According to r²SCAN+rVV10, a single Re adatom on bare θ-TaN(0001), ending in Ta (unreacted with the surface) (remark: this method missed its lab check; the program warned about an electronic state; the slab's magnetism may be an artefact) has an energy released on adsorbing a free atom from vacuum (positive if exothermic) of 6.94 eV.
According to rev-vdW-DF2, Zn/graphene (single adatom) (no chemical reaction with the support) (remark: the same calculation in r2SCAN+rVV10 missed its lab check) has an energy released on adsorbing a free atom from vacuum (positive if exothermic) of 0.13 eV.
According to HSE06+D3(BJ)//r²SCAN+rVV10, a single Nb atom adsorbed on clean GaAs(110) (no chemical reaction with the support) (remark: the same calculation in r2SCAN+rVV10 missed its lab check) has an energy released on adsorbing a free atom from vacuum (positive if exothermic) of 4.43 eV.
At the DFT (PBEsol) level, a single Bi adatom on Mo(110), with half a layer of O in threefold hollows (2×1) (unreacted with the surface) (remark: the same calculation in r2SCAN+rVV10 missed its lab check) shows an energy released on adsorbing a free atom from vacuum (positive if exothermic) of 3.27 eV.
According to DFT (PBEsol), a Re adatom on Rh(111) (no chemical reaction with the support) (remark: the same calculation in r2SCAN+rVV10 missed its lab check) has an energy released on adsorbing a free atom from vacuum (positive if exothermic) of 6.09 eV.
According to r²SCAN+rVV10, an individual iron adatom on the surface of monolayer 1T-SnS₂ (surface reactions not excluded) (remark: this method missed its lab check; it reacts with the surface, and a lower structure may well be missing) has an energy released on adsorbing a free atom from vacuum (positive if exothermic) of 3.70 eV.
At the RPBE level, a single Zn adatom on bare C54-TiSi2(001) (surface reactions not excluded) (remark: the same calculation in r2SCAN+rVV10 missed its lab check; may include a change of the surface itself; it reacts with the surface, and a lower structure may well be missing; the thin slab distorts; the surface is metastable, as it has a lower form) shows an energy released on adsorbing a free atom from vacuum (positive if exothermic) of 0.74 eV.
According to r²SCAN+rVV10, a single Sb adatom on bare CoSi2(111), ending in a Si-Co-Si trilayer (no chemical reaction with the support) (remark: this method missed its lab check) has an energy released on adsorbing a free atom from vacuum (positive if exothermic) of 4.01 eV.
According to r²SCAN+rVV10, one Pd adatom on a (101) α-cristobalite SiO₂ slab with 4.9 F atoms/nm² (no chemical reaction with the support) (remark: this method missed its lab check; an atom lies within the surface) has an energy released on adsorbing a free atom from vacuum (positive if exothermic) of 0.97 eV.
According to DFT (PBEsol), a single Mn adatom on monolayer WS₂ (no chemical reaction with the support) (remark: the same calculation in r2SCAN+rVV10 missed its lab check) has an energy released on adsorbing a free atom from vacuum (positive if exothermic) of 1.24 eV.
At the HSE06+D3(BJ)//r²SCAN+rVV10 level, a single Co atom adsorbed on clean AlN(10-10) (no chemical reaction with the support) (remark: the same calculation in r2SCAN+rVV10 missed its lab check) shows an energy released on adsorbing a free atom from vacuum (positive if exothermic) of 2.34 eV.
At the RPBE level, a single Co adatom on TiN(111), with a full layer of O in the places of the next N, and H on one O in three (no chemical reaction with the support) (remark: the same calculation in r2SCAN+rVV10 missed its lab check; rests on an intact structure that is metastable against reacting with the surface; an idealized termination) shows an energy released on adsorbing a free atom from vacuum (positive if exothermic) of 1.06 eV.